Computed values

- F-modified α-Al2O3(0001) with 15.3 nm⁻² bridge-bonded F, after 2:1 F-for-O substitution of 2.2 O nm⁻², lateral cell area of 1.37 nm²: r2SCAN+rVV10 (remark: a rebuilt layer, which a real surface needn't reach; from a provisional projection) mean ICOHP prior to modification of the retained back-bonds to F and O neighbours, for surface Al later bound to 1 newly introduced F -4.74 eV, modified-surface average ICOHP of uncleaved back bonds to fluorine and oxygen, for surface aluminum bound to 1 of the introduced fluorine atoms -4.95 eV